* β-Ga₂O₃ (C2/m), Hf_Ga–Ca_Ga complex, charge +1, spin 1/2, on the Ga site with 6 O at a mean 2.00 Å and the Ga site with 6 O at a mean 2.00 Å, about C1 symmetry, nucleus: Ga with 6 O at 1.94 to 2.08 Å, 4.35 Å from the atom with the most spin: r²SCAN on HSE06 geometries ⁶⁹Ga quadrupole coupling constant 11.7 MHz, Voronoi atomic spin population ρ 0.000 electrons
* wurtzite GaN (P63mc), Au on Ga's site, charge 0, spin 1, about Cs symmetry, nucleus: Ga with 4 N at 1.93 to 1.95 Å, 3.34 Å from the atom with the most spin: r²SCAN on HSE06 geometries (remark: the ground state is unsure) ⁶⁹Ga quadrupole coupling constant 6.40 MHz, Voronoi atomic spin population ρ 0.001 electrons